Simulation summary

1. ScTaPd2Pb2 in R3m: PET-OMat-S (machine-learned potential) wavenumber of the lowest-lying optical phonon at the Brillouin zone centre (negative if imaginary) 59.47 cm⁻¹
2. Hg1 S2 Zn1 in #186, [11-20] axis strained by +2.4%, remaining dimensions unchanged: MACE-MPA-0+D3(BJ) (machine-learned potential) wavenumber of the lowest-lying optical phonon at the Brillouin zone centre (negative if imaginary) 27.49 cm⁻¹
3. O1 Sn1, nanosheet, isotropic in-plane strain of -0.5%: PET-OMAD-S (machine-learned potential) (remark: doubtful: it relaxed to a cell whose proportions differ from the given one's by over 8%) wavenumber of the lowest-lying optical phonon at the Brillouin zone centre (negative if imaginary) 94.49 cm⁻¹
4. cubic perovskite BaZrO3, -2.4% axial strain in the [111] direction: rigid-ion Morse (force field) wavenumber of the lowest-lying optical phonon at the Brillouin zone centre (negative if imaginary) 131.6 cm⁻¹
5. Ge1 Si3 in #156, +2% biaxial strain in (10-10), no Poisson relaxation: GFN1-xTB (tight binding) wavenumber of the lowest-lying optical phonon at the Brillouin zone centre (negative if imaginary) 82.30 cm⁻¹
6. BiInS3 in R3c: PET-OMAD-S (machine-learned potential) wavenumber of the lowest-lying optical phonon at the Brillouin zone centre (negative if imaginary) 49.85 cm⁻¹
7. Nb1 P2 Ta1 in #44, ε_biax = -1% in the (010) plane: DFT-r2SCAN wavenumber of the lowest-lying optical phonon at the Brillouin zone centre (negative if imaginary) 164.2 cm⁻¹
8. Hf2 N4 V1 Zr1 in #25: MACE-MPA-0 (machine-learned potential) wavenumber of the lowest-lying optical phonon at the Brillouin zone centre (negative if imaginary) 82.50 cm⁻¹
9. Ge2 Si1 Sn1 in #115, +3.6% axial strain in the [001] direction: DFT-r2SCAN wavenumber of the lowest-lying optical phonon at the Brillouin zone centre (negative if imaginary) 54.98 cm⁻¹
10. TiO2-II in #60, +1% axial strain in the [001] direction: Buckingham (force field) wavenumber of the lowest-lying optical phonon at the Brillouin zone centre (negative if imaginary) 227.1 cm⁻¹
11. Cd1 Cl2 in #166: PBE+D3(BJ) wavenumber of the lowest-lying optical phonon at the Brillouin zone centre (negative if imaginary) 126.8 cm⁻¹, one-third of the trace of the high-frequency dielectric tensor 3.470, direction-averaged n(0) 1.863, n_e − n_o -0.164; vs experiment: refractive index = 1.85 (at 589 nm, middle principal value)
12. Ca3 Hg2 in #127: DFT-PBE wavenumber of the lowest-lying optical phonon at the Brillouin zone centre (negative if imaginary) 45.21 cm⁻¹
13. C1 Cr1 N1 Zr1 in #160: SevenNet-0 (machine-learned potential) (remark: not the ground state) wavenumber of the lowest-lying optical phonon at the Brillouin zone centre (negative if imaginary) 110.3 cm⁻¹
14. HgGeSbBi in R3m: PET-OMAD-S (machine-learned potential) wavenumber of the lowest-lying optical phonon at the Brillouin zone centre (negative if imaginary) 19.78 cm⁻¹
15. rhombohedral Al4C3, ε_biax = +2.4% in the (11-20) plane: DFT-PBE wavenumber of the lowest-lying optical phonon at the Brillouin zone centre (negative if imaginary) 167.2 cm⁻¹
16. As3 Ga1 In2 in #44, [001], [100] shear strain component = +4.5%: PET-OMat-S (machine-learned potential) wavenumber of the lowest-lying optical phonon at the Brillouin zone centre (negative if imaginary) 52.78 cm⁻¹
17. As1 Nb2 P1 in #44, [100] axis strained by +1%, remaining dimensions unchanged: DFT-PBE wavenumber of the lowest-lying optical phonon at the Brillouin zone centre (negative if imaginary) 152.1 cm⁻¹
18. MgS2 in P63/mmc: revPBE+D4 wavenumber of the lowest-lying optical phonon at the Brillouin zone centre (negative if imaginary) 19.56 cm⁻¹
19. C1 Ge3 in #186: DFT-PBE wavenumber of the lowest-lying optical phonon at the Brillouin zone centre (negative if imaginary) 50.72 cm⁻¹
20. rhombohedral GaLaO3 in #167, ε_biax = +2.4% in the (0001) plane: DFT-PBE wavenumber of the lowest-lying optical phonon at the Brillouin zone centre (negative if imaginary) 55.69 cm⁻¹
21. RuNiGe2 in P4/mmm: SevenNet-l3i5 (machine-learned potential) wavenumber of the lowest-lying optical phonon at the Brillouin zone centre (negative if imaginary) 93.30 cm⁻¹
22. In1 N4 Sc1 Y2 in #10: MACE-MPA-0+D3(BJ) (machine-learned potential) wavenumber of the lowest-lying optical phonon at the Brillouin zone centre (negative if imaginary) 111.9 cm⁻¹
23. N2 Nb1 Ta1 in #187, ε_biax = +3% in the (11-20) plane: PET-MAD-S 1.6 (machine-learned potential) wavenumber of the lowest-lying optical phonon at the Brillouin zone centre (negative if imaginary) 138.2 cm⁻¹
24. TiSnGe2O8 in Cmmm, on the lattice of HfSnGe2O8: DFT-PBEsol wavenumber of the lowest-lying optical phonon at the Brillouin zone centre (negative if imaginary) 120.1 cm⁻¹, one-third of the trace of the high-frequency dielectric tensor 5.494, direction-averaged n(0) 2.344